Formula	Space group	System	Functional	Remark	Result
3-layer H-phase MoTe2 with the stacking sequence AbA-BaB-AbA	-	site order: bottom to top, uppercase = anion	r²SCAN+rVV10	not checked against measurements	atom-averaged electrostatic potential of layer 2 minus that of layer 1 (counting from the bottom) 6.5 mV; net electron transfer from layer 1 to the overlying layer 2 -0.12 ×10¹² cm⁻²; atom-averaged electrostatic potential of layer 3 minus that of layer 2 (counting from the bottom) -6.5 mV; net electron transfer from layer 2 to the overlying layer 3 0.12 ×10¹² cm⁻²
gas-phase insertion Al(CH3CH(CH3)O)(CH3)2 + SiCl2 → Al(CH3CH(CH3)O)(SiCl2CH3)(CH3)	-	-	r²SCAN-D4//ωB97X-D3(BJ)	-	ΔH of reaction at 298 K -167.7 kJ mol⁻¹
amorphous SiO2 with 4.1 OH per nm²	-	inhibitor layer of (dimethylamino)trimethylsilane (bound by SiMe3(NMe2) + H* → SiC3H9* + C2H7N), 1.45 nm² cell	r²SCAN+rVV10	this method missed its lab check on layers' densities and losses; one patch of a glass that a learned potential made; the slab has a lower form	saturated surface coverage, with filling stopped when sites run out or the energy gain per further molecule is more than 0.5 eV below that of the first 2.8 molecules per nm²
bare Ru(0001)	-	reaction TiCl4 → TiCl3* + Cl* at a full inhibitor layer of aniline (bound by aniline → C6H6N* + ½ H2; 1.9 per nm²), less one molecule per cell,, 1.57 nm² cell	rev-vdW-DF2//r²SCAN+rVV10	not checked against measurements; other bonds change too	ΔE, separated reactants → adsorbed products -3.11 eV
boron–rubidium neutral-atom pair in isolation	-	lowest electronic state found, relative to the separated-atom limit	scalar-relativistic LDA	not checked against measurements	energy relative to the separated atoms at R = 0.125 Å 8769.2 eV; energy relative to the separated atoms at R = 0.15 Å 6327.0 eV; energy relative to the separated atoms at R = 0.2 Å 3644.7 eV; energy relative to the separated atoms at R = 0.25 Å 2339.0 eV; energy relative to the separated atoms at R = 0.3 Å 1610.7 eV; energy relative to the separated atoms at R = 0.35 Å 1132.4 eV
SnH2(OH2)⁻(g, loosely bound complex) → SnH(OH2)(g) + H⁻(g)	-	-	ωB97M-V//ωB97X-D3(BJ)	not checked against measurements	E_diss at 0 K 3.05 eV
abstraction HfCl4(g) + SiCl3(g) → HfCl3(g) + SiCl4(g)	-	-	ωB97M-V//ωB97X-D3(BJ)	-	Eckart tunnelling factor κ at 100 °C for the highest TS 1; Eckart tunnelling factor κ at 200 °C for the highest TS 1; Eckart tunnelling factor κ at 300 °C for the highest TS 1; Eckart tunnelling factor κ at 400 °C for the highest TS 1
gaseous TeOF4	-	name: tetrafluorooxotellurium	r²SCAN-D4//ωB97X-D3(BJ)	this method's mean absolute error is over its lab check's limit	electron affinity E(optimized neutral) − E(optimized anion) 3.83 eV
Ru at the Σ13(431)[-111] symmetric tilt GB in bcc Mo	-	substitutional at Mo site, 3.95 solute atoms/nm²	r²SCAN + Landauer transport	this method missed its lab check on pure metals' clean boundaries; may not be converged	change in specific resistance relative to the clean grain boundary 0.027 fΩ m²; resistance-area product 0.838 fΩ m²; average electron reflection coefficient 49.8 %; Landauer conductance per unit cross-sectional area 0.5940 ×10¹⁵ S/m²
amorphous HfO2 with 6.7×10¹⁴ OH/cm²	-	tetrakis(dimethylamido)hafnium adsorbed on a full inhibitor layer of methanesulfonic acid (bound by MeSO3H + OH* → CH3SO3* + H2O; 4.2 per nm²), less one molecule per cell,, 1.19 nm² of surface per supercell	transition-state theory on HSE06-D3(BJ)//r²SCAN+rVV10	not checked against measurements; one patch of a glass that a learned potential made; the reference layer relaxed to a lower form; with estimated vibrations	Arrhenius Ea for molecular desorption at 250 °C 0.91 eV; 150 °C rate constant for desorption as the intact molecule, as log10(k/s⁻¹) 8.2; 250 °C rate constant for desorption as the intact molecule, as log10(k/s⁻¹) 10.3; 350 °C rate constant for desorption as the intact molecule, as log10(k/s⁻¹) 11.7
gaseous SnMe3Br	-	name: bromotrimethyltin	ωB97X-D3(BJ)	-	ZPE 2.984 eV
w-AlN	-	Sn_Al center, net charge -1 e	r2SCAN	-	on-site force constant of Sn along the softest direction 15.1 eV/Å²; middle eigenvalue of the on-site force-constant matrix of Sn 15.1 eV/Å²; on-site IFC of Sn (stiffest axis) 15.3 eV/Å²
amorphous Si3N4 film surface with NH2 and NH site densities of 4.3 and 4.3 nm⁻², respectively	-	bis(ethylcyclopentadienyl)ruthenium adsorbed, surface cell area 1.16 nm², p = 10 Pa	transition-state theory on HSE06-D3(BJ)//r²SCAN+rVV10	not checked against measurements; crowded by its periodic images; one patch of a glass that a learned potential made; the slab has a lower form	log10 θ_mol,eq (fractional, non-reactive) at 250 °C -4.4
HfI4···SiH(OSiH3)3 reactant complex on the gas-phase pathway to HfHI3 + SiI(OSiH3)3	-	singlet; second reactant: a molecular model of a hydride; surface modeled: silica	ωB97X-D3(BJ)	-	d(Si–I) for the bond formed by the reaction 3.64 angstrom; Mayer bond order (MBO) of the Si–I bond created during the reaction 0.03
amorphous mixed oxide of indium, gallium and zinc in the atomic proportions 10:1:1	-	O atom (neighbours Zn at 1.97 Å (which has 4 O), In at 2.13 Å (6 O), Ga at 2.15 Å (5 O), In at 2.21 Å (5 O)), defect-free quenched configuration #2, spectral broadening 1 eV, measured ZnO peak used as the energy calibration standard	r²SCAN with a full core hole	such values missed their lab check; a learned potential made the glass	O K-edge onset energy (σ = 0.25 Mb) 531.70 eV; O K-edge XAS intensity-weighted average energy (IWAE, 528–548 eV) 538.32 eV; position of the 1st of 3 absorption peaks at the O K edge 533.9 eV; energy of the 2nd of 3 peaks in the O K-edge XANES 537.6 eV; O K-edge absorption peak energy (3rd of 3 peaks) 541.0 eV
the aqueous equilibrium [Ti(OH)4(H2O)2] + C4H7NO4 ⇌ [Ti(C4H6NO4)(OH)3(H2O)] + 2 H2O	-	ligand, in any protonation state: L-aspartate	ωB97M-V/SMD//B3LYP-D4 with 12 explicit outer waters	not checked against measurements, and ωB97M-V/SMD's mean absolute error on binding constants is 1.8 log units	logarithm of the equilibrium constant (log_10 K) at 25 °C 7.0; standard Gibbs free energy of reaction at 25 °C -39.9 kJ mol⁻¹
monoclinic Ga1 In1 O4 Zn1	P2/m	v_Zn center, Ga and Zn ordered in rows, charge -1, spin 1/2, about Cs symmetry, nucleus: In with 6 O at 2.14 to 2.21 Å, 3.98 Å from the atom with the most spin	PBEsol on HSE06 geometries	this charge is never the stable one	e²Qq/h of ¹¹⁵In 150 MHz; N↑ − N↓ in the atom's Voronoi cell 0.000 electrons
bulk InAs (F-43m) in which 3.7% of the indium sites are occupied by cadmium (impurity density 6.6×10²⁰ cm⁻³)	-	periodic impurity array (q = 0), undoped r2SCAN+rVV10 latt. params., w/o SOC	LAK on r²SCAN geometries	not checked against measurements	ΔE_VBM (doped minus undoped, host cores aligned) 0.092 eV; remaining spectral weight at the top of the valence band 95 %; Cd share of the VB edge 2.9 %; doping-induced conduction band edge shift (aligned at the host cores) 0.069 eV; band-unfolding weight of the CBM state 99 %; fraction of the conduction band edge state on cadmium 1.0 %
amorphous Si2N2O with 1.7 NH2, 3.4 OH and 3.4 NH per nm²	-	band of the N-H stretch of hydrogen-bonded NH bonded to two Si (the lower in wavenumber of 2 such; one mode per cell), 1.2 nm² cell	r²SCAN+rVV10	not checked against measurements; one small patch, and a learned potential made the glass	per-cell infrared absorption intensity for light polarized normal to the surface 12 km/mol
H-transfer step from adsorbed CH3C(CH)NH2 to the Rh(111) surface, CH3C(CH)NH2* → CH3C(C)NH2* + H*	-	-	optB88-vdW//rev-vdW-DF2	the same calculation in rev-vdW-DF2 missed its lab check	activation energy from the adsorbed reactant 0.47 eV
one rhodium atom adsorbed on a 1T-phase SnS2 monolayer	-	prior to any reaction with the substrate	r²SCAN+rVV10	this method missed its lab check	binding energy relative to the free atom (positive = bound) 4.64 eV
OH⁻ attack on Si(SiH3)2F-H (a cluster representing silicon) with Si–H cleavage in water	-	extra explicit waters: 3, etchant: 1 M, mechanism: associative	LC-ωPBE-D3(BJ)/SMD//B3LYP-D4	this method missed its lab check; in ωB97M-V/SMD it lies below a neighboring minimum, so is no barrier from that side	G_rel of the 1st TS (Si–O formation with 2-fold H transfer, 25 °C, separated reactants as reference) 32.9 kJ mol⁻¹
amorphous mixed oxide of indium, gallium and zinc in the atomic proportions 1:3:6	-	O atom (neighbours Ga at 1.84 Å (which has 4 O), Zn at 1.89 Å (3 O), In at 2.06 Å (5 O); 2.56 Å from the defect) at an O vacancy (charge +2; the missing O was bonded to 1 In and 3 Zn; nearest metals Zn at 2.2 Å, In at 2.4 Å, Zn at 2.8 Å, Ga at 3.0 Å and Zn at 3.0 Å)	r2SCAN	not checked against measurements; a learned potential made the glass; without the cell's charged background, about 0.2 eV higher per unit of positive charge; with the core hole its sign may differ	O 1s binding energy shift in the initial-state approximation, relative to the O mean in the pristine film 0.25 eV; O 1s BE shift (initial state only, same atom, defective minus pristine) 0.70 eV
exchange reaction H2O2 + [WO(O2)2(OH)(H2O)]⁻ ⇌ H2O + [WO(HO2)(O2)2(H2O)]⁻ in aq. solution	-	ligand, in any protonation state: peroxide	ωB97M-V/SMD//B3LYP-D4 with 12 explicit outer waters plus a DLPNO-CCSD(T) correction found without them	not checked against measurements, and ωB97M-V/SMD's mean absolute error on binding constants is 1.8 log units	logarithm of the equilibrium constant (log_10 K) at 25 °C -1.5
gaseous SnHI2	-	name: hydridodiiodotin	PBE0-D3(BJ)//ωB97X-D3(BJ)	not checked against measurements; probably a little low, as the bonds to iodine come out too short	electron affinity (vertical) 2.48 eV; anion VDE 3.47 eV
the gas-phase dissociative ionization e⁻ + nPrOH → nPr⁺ (rearranged) + OH + 2 e⁻	-	parent molecule: 1-propanol	r²SCAN-D4//ωB97X-D3(BJ)	-	Eth (thermochemical, 0 K) 10.94 eV
anatase-phase TiO2 with 2 Al substituted for Ti and 1 O atom removed in a cell of 8 formula units	-	lowest arrangement found, (001) film at -2% biaxial strain, space group P-1, the ideal anatase cell's axes a ≤ b	PBEsol	the same calculation in r2SCAN+rVV10 missed its lab check; the anatase cell is partly reconstructed; functionals give different forms of the anatase cell; its symmetry isn't settled; r2SCAN+rVV10 missed a lab check of how strain shifts anatase's soft mode	wavenumber of the soft transverse optical phonon polarised along a 13 cm⁻¹; soft-mode frequency along the b axis 86 cm⁻¹; soft-mode wavenumber along c 86 cm⁻¹; fraction of the a-axis ionic permittivity due to the soft mode 0.11; b-axis soft-mode contribution normalized to the b-axis ionic dielectric constant 0.12; ratio of the soft-mode dielectric strength to the ionic permittivity along c 0.10
tetragonal PbTiO3	P4mm	interstitial Ru	r2SCAN	the spin is unsure; a lower state may be missing	unpaired electron count at charge +4 4; unpaired electron count at charge +1 1; unpaired electron count at charge 0 0.0; Ru local moment for q = +4 (PAW sphere) 2.48 μB; Ru local moment for q = +1 (PAW sphere) 0.62 μB
clean TiN(100) surface	-	reaction WF6 → WF6* (between the inhibitors) at a full inhibitor layer of butanethiol (bound by BuSH → C4H9S* + ½ H2; 5.6 per nm²), less one molecule per cell,, surface cell area 1.78 nm², p = 10 Pa	transition-state theory on r²SCAN+rVV10	not checked against measurements; from a constrained structure, not a true saddle; the inhibitors move aside, over an unknown barrier; the reference layer relaxed to a lower form; the top may be a constrained point on the way into the layer; with estimated vibrations	Arrhenius Ea of the reaction from the adsorbed state at 400 °C 0.19 eV; log10 of the attempt frequency for reaction from the adsorbed state in s⁻¹ at 400 °C 12.2; log10 of the surface reaction rate constant relative to the adsorbed state, k in s⁻¹, T = 400 °C 10.8; log kb (base 10, backward reaction, s⁻¹) at 400 °C 2.4; log10 of the gross forward rate per site in s⁻¹ at 400 °C, not corrected for the reverse reaction 2.8
C-type Y2O3	-	F_O center, charge 0, spin 1/2, about C1 symmetry, nucleus: F with 4 Y at 2.33 to 2.60 Å, part of the defect, 2.6 Å from the atom with the most spin	r²SCAN on HSE06 geometries	this charge is never the stable one; in a test radical the isotropic part was over 25% off the all-electron value	¹⁹F isotropic hyperfine interaction A_iso 86.4 MHz; anisotropic ¹⁹F hyperfine constant b (A∥ = a + 2b) 5.77 MHz
Si(111):H (1 H per top Si)	-	etch step (*Si)SiHF2 + HCl(g) → *SiH + SiHClF2(g) (HCl breaking the last Si-Si back bond), simulation box with 1.15 nm² in-plane area	HSE06-D3(BJ)//r²SCAN+rVV10 with a CCSD(T) cluster correction	not checked against measurements	pre-reaction adsorption energy (negative = favorable) -0.20 eV; net energy change from isolated reactants to isolated products -0.82 eV; reaction energy ΔEr (free reactants to adsorbed products, desorption excluded) -1.03 eV; energy required to desorb the volatile reaction product 0.21 eV
vacancy-compensated Al-doped HfO2 (monoclinic, P21/c) with 18.8% Al on cation sites and 4.69% vacancies on O sites	-	no applied stress, one SQS realization with cell contents Hf26Al6O61	LDA	not checked against measurements	shortest pseudocubic lattice parameter 5.017 angstrom; intermediate pseudo-cubic cell parameter 5.045 angstrom; max(apc, bpc, cpc) 5.187 angstrom